Al$_2$GaInSc$_2$N$_6$ in #5, C2-type order, 43% pairs of dissimilar atoms
functional: PET-OMat-S (machine-learned potential)
energy relative to the C2 ordering with 71% unlike pairs: -1.013 meV/atom